* La4Ni8AgPdSb6 [I-42m, tetragonal]: DFT-PBEsol volume 19 Å³/atom
* C20H18F2N2O4 [P-1, triclinic], at 1 GPa: rVV10 (remark: without LO-TO splitting) highest zone-center phonon 3178 cm-1
* K2NaZnF6 [I4/m]: DFT (LDA) (remark: doubtful: it includes the strain energy of another functional's geometry) formation energy -2.6 eV/atom
* Rb4ZnCdGeSn [Cm, monoclinic], on the lattice of Rb4ZnCdPbSn: DFT-PBEsol (remark: doubtful: the gap is so narrow that the bands may be inverted) hole mass (harmonic mean over directions) 0.929 m_e
* KIn6 [Pm-3m]: DFT-HSE06 calculated band gap 0.0 eV
* FeAuSb4 [P2/m, monoclinic], -1.5% biaxial strain in the (001) plane: WC density of states within about 0.2 eV of the Fermi level 0.491 states/eV per atom, energy relative to the unstrained cell 5.943 meV/atom, mean in-plane stress, positive in tension -2.924 GPa
* B2 CoFe [Pm-3m, cubic]: mBEEF formation energy -0.3 eV/atom
* La2In2Ge2O [I4/mmm]: DFT-r2SCAN elastic constant C33 153.9 GPa, elastic constant C44 24.47 GPa, Poisson's ratio (Hill average) 0.268, longitudinal speed of sound in a polycrystal 4.109 km/s, transverse speed of sound in a polycrystal 2.312 km/s, elastic Debye temperature 266.4 K
* NiWAs2 [P63/mmc, hexagonal]: PET-OMat-S (machine-learned potential) lowest optical phonon at the zone centre (negative if imaginary) 69.78 cm⁻¹
* CsRbCdFeH6 [P3m1]: DFT-HSE06 bulk modulus 23 GPa
* Ni3Cd [Pmm2, orthorhombic], on the lattice of Ni3Ag: HSEsol magnetic moment 0.5 μB/atom
* tin sesquisulfide [R-3m, rhombohedral]: rVV10 density 4.412 g/cm³, mean distance to the nearest neighbour 2.637 Å, lattice constant a 3.814 Å, lattice constant c 59.79 Å, mean distance from the S site to its first shell of neighbours 2.864 Å [expt.: Sn2S3 (ottemannite, Pnma): density 4.87 g/cm³ (synthetic)]
* C6Cl4S4 [P21/c, monoclinic]: rVV10 formation energy 0.1 eV/atom
* BiNi2GaO6 [R3], -1.2% biaxial strain in the (11-20) plane: HSEsol magnetic moment 0.2 μB/atom
* WGe2 [Fddd]: DFT-PBEsol reflectance at 589 nm 57.69 %, refractive index at 589 nm 4.664, refractive index at 193 nm 2.088, extinction coefficient at 193 nm 3.721
* KPbTa2O6 [Fm-3m, cubic], +1% uniaxial strain along [110]: DFT-PBEsol density of states within about 0.2 eV of the Fermi level 0.246 states/eV per atom, energy relative to the unstrained cell 0.719 meV/atom, uniaxial stress, positive in tension 1.913 GPa
* MgZn3STe3 [Amm2, orthorhombic]: GW (G0W0@PBE) calculated band gap 1.4 eV
* WPtNi6 [P4/mmm, tetragonal]: PET-OMat-S (machine-learned potential) lowest optical phonon at the zone centre (negative if imaginary) 102.1 cm⁻¹
* Tl3MnCl5 [I4/mcm]: DFT-HSE06 formation energy -1.3 eV/atom
* Sr6In2O [Fm-3m, cubic]: TM volume 33 Å³/atom
* Ba2GaNbO6 [Fm-3m, cubic]: MACE-MPA-0 (machine-learned potential) bulk modulus 141 GPa
* Mg2Cd2S3Te [R3m, rhombohedral]: MACE-MPA-0+D3(BJ) (machine-learned potential) elastic constant C44 8.74 GPa, Poisson's ratio (Hill average) 0.385, longitudinal speed of sound in a polycrystal 4.085 km/s, transverse speed of sound in a polycrystal 1.764 km/s, elastic Debye temperature 199.2 K
* HfTa3Nb4 [I41/amd, tetragonal]: PET-OMat-S (machine-learned potential) bulk modulus 157 GPa
* Mg2Cd2ZnS5 [Imm2]: DFT-PBEsol (remark: without LO-TO splitting) highest zone-center phonon 396 cm-1